a single Nb adatom on Al(111) by r2SCAN+rVV10 (remark: functionals disagree on its spin) => distance to the closest Al atom at the transition state for the easiest surface hop 2.49 Å, height h at the TS of the most favorable hop, above the top atom of the clean surface 1.81 Å, abs(m<sub>s</sub>) of the adatom from Hirshfeld partitioning, saddle point of the lowest-barrier hop 2.37 Bohr magnetons